Computed values

| Formula | Functional | Remark | Thermochemical threshold E_th(0 K) [eV] |
|---|---|---|---|
| the gas-phase ion-pair formation e⁻ + ScCp2 → ScCp⁺ + Cp⁻ + e⁻ | B2GP-PLYP-D3(BJ)//ωB97X-D3(BJ) | not checked against measurements | 8.27 |
| the gas-phase dissociative electron attachment e⁻ + W(CO)3 → W(CO)2⁻ + CO | B2GP-PLYP-D3(BJ)//ωB97X-D3(BJ) | not checked against measurements | 1.40 |
| the gas-phase dissociative electron attachment e⁻ + WH2F → WHF⁻ + H | B2GP-PLYP-D3(BJ)//ωB97X-D3(BJ) | not checked against measurements; a ground state's spin is unsure | 1.88 |
| gas-phase ion-pair formation e⁻ + Si(OH)2(OMe) → Si(OH)2⁺ + OCH3⁻ + e⁻ | r²SCAN-D4//ωB97X-D3(BJ) | not checked against measurements | 10.33 |